Calculated properties

Formula	Space group	Case	Theory	Remark	Result	experiment
fluorite-type CoSi2	Fm-3m	+3% uniaxial strain along [111], other dimensions held	GGA-PBE	-	DOS near EF (about ±0.2 eV) 0.371 states/eV per atom; ⟨vF⟩ 6.974 10⁵ m/s; strain-induced change in total energy 9.644 meV/atom; uniaxial normal stress (compression negative) 7.837 GPa	-
MnS2	Pnnm	-0.75% uniaxial strain along [100]	GGA-PBE	-	DOS near EF (about ±0.2 eV) 0.240 states/eV per atom; highest spin magnetic moment among all atomic sites 1.296 μ_B	unstrained MnS2 (pyrite, Pa-3): ordered moment 5 μB (for Mn)
ZnGeSe2	P4mm	-	GGA-PBE	-	DOS near EF (about ±0.2 eV) 0.224 states/eV per atom; ⟨vF⟩ 5.576 10⁵ m/s	-
HfZrTi2Si4	Pmmm	at 12 GPa	TPSS	-	DOS near EF (about ±0.2 eV) 0.484 states/eV per atom	-
HfMnW	Imma	-	GGA-PBE	-	DOS near EF (about ±0.2 eV) 0.668 states/eV per atom; spin polarization ratio near the Fermi energy 20.63 %; highest spin magnetic moment among all atomic sites 1.084 μ_B	-
Nb3Sb	Pm-3n	-	GGA-PBEsol	doubtful	DOS near EF (about ±0.2 eV) 0.484 states/eV per atom	-
ordered Si0.5Sn0.5	Amm2	-	r2SCAN+rVV10	-	DOS near EF (about ±0.2 eV) 0.356 states/eV per atom	-
WVC2	Pmm2	-0.75% biaxial strain in the (100) plane	revPBE	-	DOS near EF (about ±0.2 eV) 0.751 states/eV per atom; ⟨vF⟩ 2.928 10⁵ m/s; strain-induced change in total energy 2.305 meV/atom; half-trace of the in-plane stress tensor (compression negative) -5.095 GPa	-